Calculated properties

gaseous CrBr4, name: chromium tetrabromide / PBE0-D3(BJ)//ωB97X-D3(BJ) (remark: not checked against measurements; the double hybrid and the other functionals disagree) / vertical IP 9.80 eV
clean monoclinic HfO₂(1̄11) surface, one impact of a neutral 5 eV H atom, incident along the normal, aimed at a point 0.1 Å from the highest Hf atom, on a line that passes 1.69 Å from O at the top and 0.10 Å from Hf 0.9 Å below the top, slab at 0 K / r2SCAN molecular dynamics (remark: one trajectory, not a mean) / maximum penetration depth of H below the topmost surface atom (negative if above it) -0.34 angstrom / projectile–Hf distance of closest approach 1.25 angstrom / projectile–O distance of closest approach 1.67 angstrom / maximum E_recoil over all O atoms of the slab 0.05 eV / maximum E_recoil over all Hf atoms of the slab 0.11 eV
ZrO₂:Ga (6.25 cat%) in the monoclinic P21/c phase with compensating V_O on 1.56% of sites, epitaxially strained to the (111) plane of the polar phase at +1% biaxial strain, in its own lowest-energy orientation, single Zr₃₀Ga₂O₆₃ SQS / LDA (remark: not checked against measurements) / smallest pseudocubic lattice constant 4.900 angstrom / bpc (apc ≤ bpc ≤ cpc) 5.048 angstrom / maximum pseudocubic lattice parameter 5.240 angstrom
splitting of a C6 chain into 2 CCC units (all species adsorbed) on the aluminum-terminated (110) face of Al₃Ta, chain-C6: a chain of bare carbon atoms / optB88-vdW//rev-vdW-DF2 (remark: not checked against measurements) / ΔrE for separately adsorbed species -2.44 eV
free pair of neutral beryllium and germanium atoms, head-on impact, CM-frame energies, lowest electronic state obtained / scalar-relativistic CCSD(T) (remark: not checked against measurements) / internuclear separation at closest approach for E = 1000 eV 0.3066 angstrom / internuclear separation at closest approach for E = 3000 eV 0.1855 angstrom
CHNH adsorbed on Al/Ni-terminated NiAl(110) / rev-vdW-DF2 / nitrogen–hydrogen bond length in the adsorbate 1.03 angstrom
Si(111), each top Si atom capped by one Cl, after adsorption of 1.7 Cl nm⁻², reaction 1/2 Cl2(g) → Cl(surface), 1.15 nm² surface cell / RPBE//r2SCAN+rVV10 (remark: r2SCAN+rVV10 missed its lab check on metals; a rebuilt layer, which a real surface needn't reach) / mean energy change of the reaction on going from zero to this coverage 0.12 eV
4H-SiC (P63mc) at a substitutional Sb doping level of 7.6×10²⁰/cm³ (1.56% of Si lattice sites), neutral dopants periodically arranged on hexagonal sites (4 C neighbors, symmetry 3m), undoped lattice constants from r2SCAN, SOC omitted / HSE06 on r2SCAN geometries (remark: not checked against measurements; another form is close in energy, and other methods may prefer it) / EF − E_CBM 0.286 eV